First-principles data

Crystal  Case  Method  Remark  Nuclear quadrupole coupling constant C_Q of ¹⁷O [MHz]
amorphous InGaZnO4  O atom (bonded to 1 In, 1 Ga and 1 Zn; 2.63 Å from the defect) at an O vacancy holding one H (charge -1; as H on metal; the missing O was bonded to 2 Ga and 1 Zn; nearest metals In at 2.0 Å, In at 2.1 Å, In at 2.4 Å, Ga at 2.8 Å and Ga at 3.5 Å)  LAK on r2SCAN geometries  such values missed their lab check; a learned potential made the glass; it may ionize in a larger cell; metals trap two of the electrons, and in HSE06 such forms are almost never as stable as charge +1  5.27